## formation of CH2CC* and H* from adsorbed CH3CC on (010)-oriented ScSi with Sc/Si surface termination (Miller indices for c < a < b)
RPBE//rev-vdW-DF2 results
remark: not checked against measurements
ΔE_rxn (species adsorbed separately): -0.04 eV

## Co-doped Σ7 (321)[-111] symmetric tilt grain boundary in fcc Rh, 0.81 nm² per solute atom
r²SCAN results
remark: this method missed its lab check
E_seg at the most favorable segregation site, relative to a substitutional site in bulk Rh (negative if bound): -0.22 eV

## N1 Ti1 in Fm-3m, suspended 0.63 nm diameter [111]-oriented nanowire, wire stoichiometry Ti12N12, 24 atoms in the 1D unit cell, temperature 300 K, axial current flow
RPBE on rescaled r2SCAN geometries results
remark: not checked against measurements
ballistic conductance Gb: 2.64 G₀
ballistic Landauer conductance per cross-sectional area G/A: 0.647 ×10¹⁵ S/m²
conductance per unit cross section relative to bulk in the ballistic limit: 0.501
conductivity relative to bulk at the same constant relaxation time: 0.218
majority-spin fraction of the ballistic conductance: 44 %

## gas-phase dissociative ionization e⁻ + SiMe(NEt2) → SiMe⁺ + NEt2 + 2 e⁻
PBE0-D3(BJ)//ωB97X-D3(BJ) results
remark: not checked against measurements
thermodynamic energy threshold E_thr at 0 K: 10.91 eV

## bismuth-doped 4H-SiC (P6_3mc) containing 3.0×10²¹ cm⁻³ of substitutional Bi_C (6.25% of that sublattice), ordered neutral h-site dopants, 4 Si neighbors, undoped-host lattice (r2SCAN), site sym. 3m, w/o SOC
LAK on r2SCAN geometries results
remark: not checked against measurements; another form is close in energy, and other methods may prefer it; the valence band edge is ill-defined
calculated mean energy of the second-lowest minority-spin impurity band in the gap (above the valence band edge): 1.45 eV
calculated bottom of the second-lowest minority-spin impurity band in the gap (above the valence band edge): 0.63 eV
calculated top of the second-lowest minority-spin impurity band in the gap (above the valence band edge): 2.54 eV
filling of the second-lowest minority-spin impurity band in the gap: 95 %
share on Bi of the second-lowest minority-spin impurity band in the gap: 33 %
proportion of the second-lowest in-gap impurity band localised on the neighbours of Bi (minority spin): 24 %

## diamond cubic Si in Fd-3m, interstitial Os, in its lowest form at each charge
DD-r2SCAN results
remark: one charge would lose its carrier to a band
(+/2+) double donor level above the valence band: -0.02 eV
dε(+2/+1)/dP, referenced to the VBM: -3 meV/GPa
pressure coefficient of the (+2/+1) transition level relative to the conduction band, as depth below the CBM: -13 meV/GPa

## reaction Ir(CH2CHCHCH2)(Cp)* + O* → Ir(Cp)* + CH2CHCH(CH2)O* on Ir(111)
harmonic transition-state theory on rev-vdW-DF2 results
remark: this method missed its lab check on barriers; the path may rise further; only an estimate, as no saddle converged
log10 of the site-normalized forward rate constant in s⁻¹ at unit coverages, 200 °C: 4.8
log10 of the site-normalized forward rate constant in s⁻¹ at unit coverages, 300 °C: 6.3
log10 of the site-normalized forward rate constant in s⁻¹ at unit coverages, 400 °C: 7.3
log₁₀(k_−1/s⁻¹), reverse step, per site with θ = 1 for each reacting adsorbate, T = 300 °C: -17.3

## one Pt atom on free-standing monolayer h-BN with a six-atom hole (one ring), where it lands
r2SCAN+rVV10 results
QTAIM charge of Pt: -0.21 e
site-projected moment of Pt (Hirshfeld scheme): 0.00 Bohr magnetons
M_tot: 0 Bohr magnetons
distance of closest approach between Pt and B atoms: 1.93 angstrom

## Be-for-W substitution in amorphous W2N, mean of the per-site values
r²SCAN results
remark: not checked against measurements; a learned potential made the glass
energy of substitution with Be and W chemical potentials taken from the bulk elements: -0.12 eV

## bare a-InGaZnO4, surface O atom (bonded to 2 Ga, and to Zn of the adsorbate; 0.3 Å below the adsorbate-free surface's top heavy atom) beside intact adsorbed ZnMe2, surface concentration Γ = 0.86 nm⁻²
PBEsol ΔSCF on r2SCAN+rVV10 geometries results
remark: its lab check passed, but had no case like this; one small patch, and a learned potential made the glass; at best metastable, as a reacted form is lower
O 1s XPS peak position on a binding-energy scale zeroed at the adsorbate-free surface's vacuum level and calibrated with one measured line: 536.60 eV
oxygen 1s core-electron binding energy shift (ΔCEBE) from the same level in the substrate: 0.51 eV

## alpha-quartz SiO2 in P3221, P on Si's site next to interstitial F, charge +1, C1 symmetry
RPBE at r2SCAN's lattice results
average P–O bond length over 4 bonds to the defect P: 1.545 angstrom
F–Si bond length at the defect: 1.678 angstrom

## reaction Al(Me-amd)(CH3)2* → Al(CH3)2* + Me-amd* on Ru(0001), Me-amd: N,N'-dimethylacetamidinate
r2SCAN+rVV10//rev-vdW-DF2 results
remark: the same calculation in rev-vdW-DF2 missed its lab check
transition-state energy relative to the gas-phase reactant: -2.76 eV

## process e⁻ + Mn(OAc)2 → Mn(OAc) + OAc⁻ (dissociative attachment, gas phase)
PBE0-D3(BJ)//ωB97X-D3(BJ) results
remark: not checked against measurements
thermodynamic energy threshold E_thr at 0 K: 1.59 eV

## amorphous HfO2 with 6.7 OH/nm², reaction O-H* + ZrCp(NMe2)3 → O-Zr(C5H5)(NMe2)2* + HNMe2 (ZrCp(NMe2)3 = (cyclopentadienyl)tris(dimethylamido)zirconium), surface cell area 1.19 nm², p = 10 Pa
transition-state theory on ωB97M-V//r2SCAN+rVV10 results
remark: r2SCAN+rVV10 missed its lab check on sticking probabilities; an upper limit; no saddle was found; one patch of a glass that a learned potential made
log10 of the reaction probability at 250 °C: 0.0

## the gas-phase dissociative ionization e⁻ + MoOCl → MoO⁺ + Cl + 2 e⁻
PBE0-D3(BJ)//ωB97X-D3(BJ) results
remark: not checked against measurements; a ground state's spin is unsure
thermodynamic energy threshold E_thr at 0 K: 12.29 eV

## a single Ru adatom on two layers of pseudomorphic Ni on Cu(100)
transition-state theory on r2SCAN+rVV10 with PBEsol's prefactor results
remark: not checked against measurements; the added element's arrangement is assumed; the prefactor is assumed, and may be tenfold off
per-path rate constant for adatom exchange with a surface atom at 25 °C: 0.0054 s⁻¹
per-path rate constant for adatom exchange with a surface atom at 100 °C: 5.0 s⁻¹
per-path rate constant for adatom exchange with a surface atom at 250 °C: 12000 s⁻¹
per-path rate constant for adatom exchange with a surface atom at 400 °C: 880000 s⁻¹

## CH2NH adsorbed on the Al-terminated Al3Ta(110) surface
r2SCAN+rVV10//rev-vdW-DF2 results
remark: the same calculation in rev-vdW-DF2 missed its lab check
E_ads (negative if bound): -1.67 eV
reaction energy to form it from the gases CH4, NH3 and H2: 1.01 eV

## Al1 Ni1 in Pm-3m, mode I cleavage on (211), stepped cleavage surface, 4.95 Å × 8.09 Å surface cell
r²SCAN results
remark: not checked against measurements
relaxed cleavage energy (sum over both faces, most stable structure found in r2SCAN): 4.16 J/m²

## β-Si3N4(0001) surface with 6.0 NH2 groups and 6.0 NH groups per nm², etch step (*N)2(*NH)SiF + H2O(g) → (*N)2SiF(OH)···*NH2 (H2O adding across the Si-N back bond (to *NH); biaxially strained by -2%), lateral cell size: 1.44 nm²
r2SCAN+rVV10 results
remark: not checked against measurements
binding energy of the reactant to the surface (negative if bound): -0.46 eV
energy of reaction (infinitely separated reactants to product): 0.59 eV

## gas-phase dissociative electron attachment e⁻ + iPrCpH → C8H11⁻ (SMILES C[C](C)C1=CC=CC1) + H, parent molecule: 1-isopropylcyclopentadiene
CCSD(T)//ωB97X-D3(BJ) results
remark: not checked against measurements
thermodynamic energy threshold E_thr at 0 K: 2.86 eV

## bare W(110) surface, reaction Hf(NMe2)4 → C8H23HfN4* + H* (by C-H scission; Hf(NMe2)4 = tetrakis(dimethylamido)hafnium) at a full inhibitor layer of p-toluidine (bound by toluidine → C7H8N* + ½ H2; 2.0 per nm²), 1.48 nm² periodic slab model
r2SCAN+rVV10 results
remark: an unconfirmed saddle; the inhibitors move aside, over an unknown barrier
C–H distance between the reacting atoms in the transition state: 1.58 angstrom
H–W distance between the reacting atoms in the transition state: 1.85 angstrom
C–W distance between the reacting atoms in the transition state: 2.61 angstrom

## unsupported 4-cation-layer slab model of the rutile (P42/mnm) SnO2 (110) surface, 2 × (NH in place of O) per 43 Å² on each face, 2×1 supercell
r2SCAN+rVV10 results
remark: not checked against measurements
average Bader charge on the cations of cation plane 1, counting inwards from the surface (mean of the two sides): 2.44 e
average Bader charge on the cations of cation plane 2, counting inwards from the surface (mean of the two sides): 2.60 e

## the gas-phase dissociative electron attachment e⁻ + CF3NO → CF2NO + F⁻, parent molecule: trifluoronitrosomethane
CCSD(T)//ωB97X-D3(BJ) results
remark: not checked against measurements
thermodynamic energy threshold E_thr at 0 K: 1.07 eV

## HfCl4 on unpassivated In0.5Ga0.5As(110), adsorbed as the whole molecule, 0.69 per square nanometre
r2SCAN+rVV10 results
remark: the alloy is an ordered stand-in
E_def(surface): 0.49 eV
distortion energy of the adsorbate, E_dist,ads: 2.02 eV
interaction term of the adsorption energy, with adsorbate and surface in their deformed geometries: -3.76 eV
nonlocal dispersion component of E_ads: -0.46 eV
change in zero-point energy upon adsorption: 0.01 eV
highest harmonic wavenumber of the adsorbate: 376 cm^-1